Computed values

r²SCAN run on Rb2CaPu3O12 (#5) finished: magnetic moment per atom = 0.00 μB/atom